First-principles data

When a neutral Sn vacancy in CdSnO3 (R32) (30-atom cell) is calculated with BLYP, the calculated widest gap near the Fermi level is 0.659 eV and the calculated gap between filled and empty levels is 0.000 eV. Experiment gives undoped CdSnO3 (perovskite) a band gap of 3.0 eV.